Computed values

r2SCAN+rVV10 predicts that calcium tin telluride (CaSn2Te3) in Immm, #71 has a shortest Ca–Te distance of 3.17 Å and a shortest Sn–Te distance of 3.17 Å.

r2SCAN+U gives uranium neptunium oxide (U2Np3O10) in P-1, #2 a mh at 23° to [100] of 8.0 m_0, a mh* at 15° from [1−11] of 11 m_0 and a mh* at 18° from [1−1−1] of 14 m_0.

r2SCAN+U gives strontium indium neptunium oxide (Sr2InNpO6) in P2_1/c, #14 a calculated band-gap energy of 1.62 eV.

r2SCAN+rVV10 gives C10H10F6N2PPd in P-1 a density-of-states mass of conduction electrons of 10 m_0, a CB effective density of states at 300 K of 8.5e+20 cm⁻³, an energy of the next conduction band above the lowest one of 1.30 eV, a mh* of 5.0 m_0, a density-of-states mass md* for holes of 8.7 m_0 and an effective density of states at the valence band edge at 300 K of 6.5e+20 cm⁻³.

r²SCAN gives the Pu-Pt compound Pu5Pt3 in P6_3/mcm, #193 a mean Bader charge on plutonium atoms of 1.04 e and a mean Bader charge on platinum atoms of -1.73 e.

r2SCAN+U predicts that calcium ferrite-type NaMn2O4 has a valence band edge splitting ΔEv between spin channels of 1.39 eV and an opposite-spin conduction band edge above the CBM of 0.88 eV.

r2SCAN+rVV10 shifted to the HSE06 gap predicts that FrYPo2 in P63/mmc has a refractive index perpendicular to the c axis at 589 nm of 3.24 and a refractive index nc at 589 nm of 3.18.

r2SCAN+rVV10 shifted to the HSE06 gap predicts that francium potassium europium bromide (Fr2KEuBr6) in Fm-3m, #225 has an absorption coefficient at 589 nm from direct transitions of 11 per μm and an ideal PCE at 0.5 μm absorber thickness (direct transitions only) of 23.0 %.